r²SCAN gives SnPbGe2 (Pmn21) a lattice constant a of 4.403 Å, a lattice constant b of 8.819 Å, a lattice constant c of 6.237 Å, a density of 6.460 g/cm³, a mean distance to the nearest neighbour of 2.676 Å and a shortest distance from Pb to its first shell of neighbours of 2.727 Å.
GGA-PBEsol predicts that the strontium hafnium titanium oxide Sr2HfTiO6 (P4/mmm) (at 12 GPa) has a lattice constant a of 5.545 Å, a lattice constant c of 3.954 Å, a density of 6.798 g/cm³, a mean distance to the nearest neighbour of 2.098 Å, a shortest distance from Sr to its first shell of neighbours of 2.772 Å and a longest distance from Sr to its first shell of neighbours of 2.785 Å.
r²SCAN gives O3-sodium nickel dioxide (R-3m) a net magnetic moment of 0.25 μB per atom.
PET-MAD-S 1.6 (machine-learned potential) predicts that the potassium silver bromide KAgBr2 (P-3m1) has a lowest optical phonon at the zone centre (negative if imaginary) of 54.91 cm⁻¹.